Within PBEsol, aluminium tantalate (AlTaO4) in Cmc2_1 ((001) biaxial strain, ε = +2.25%) is found to have a strain energy of 11.31 meV/atom and a half-trace of the in-plane stress tensor (compression negative) of 6.942 GPa.